Calculated properties

Q: What does r2SCAN give for RuZnGe4 (space group I4/mcm)?
A: The states at the Fermi level is 0.11 per eV per atom.

Q: What does r2SCAN give for CrNi4Zn3 (space group P4/mmm)?
A: The states at the Fermi level is 0.55 per eV per atom.